DFT results

DFT-r2SCAN gives an aluminum atom occupying a silicon lattice site paired with an oxygen atom occupying a carbon lattice site in 4H-silicon carbide (P63mc, no. 186) (4H structure, charge state -1, at the silicon site coordinated by 4 C at 1.88 to 1.89 Å and the carbon site coordinated by 4 Si at 1.88 to 1.90 Å) (remark: such values missed their lab check) a C 1s binding energy shift relative to defect-free bulk in the initial-state approximation (single atom 3.7 Å from the defect centre) of -0.64 eV and a C 1s binding energy shift relative to defect-free bulk in the initial-state approximation (single atom 3.8 Å from the defect centre) of -0.07 eV.